DFT results

crystal, case, functional, remark, result
an isolated pair of neutral Se and Ta atoms, "lowest electronic state found, relative to the separate atoms", scalar-relativistic CCSD(T), not checked against measurements, E_int at R = 0.6 Å 1537.2 eV; E_int at R = 0.7 Å 847.0 eV; E_int at R = 0.8 Å 498.0 eV; E_int at R = 0.9 Å 306.1 eV
pair of neutral B and Cl atoms in vacuum, "lowest state found, E(AB) − E(A) − E(B)", scalar-relativistic LDA, not checked against measurements, E_int at R = 1.3 Å -2.141 eV; E_int at R = 1.4 Å -4.348 eV
pair of neutral Ca and Rh atoms in vacuum, "lowest state found, E(AB) − E(A) − E(B)", scalar-relativistic r2SCAN, not checked against measurements, E_int at R = 0.6 Å 903.7 eV; E_int at R = 0.7 Å 528.3 eV; E_int at R = 0.8 Å 304.2 eV; E_int at R = 0.9 Å 179.0 eV; E_int at R = 1 Å 107.9 eV; E_int at R = 1.1 Å 65.74 eV
pair of neutral He and Sr atoms in vacuum, "lowest state found, E(AB) − E(A) − E(B)", scalar-relativistic LDA, not checked against measurements, E_int at R = 0.7 Å 77.57 eV; E_int at R = 0.8 Å 51.00 eV; E_int at R = 0.9 Å 34.81 eV; E_int at R = 1 Å 24.24 eV; E_int at R = 1.1 Å 16.99 eV; E_int at R = 1.2 Å 11.90 eV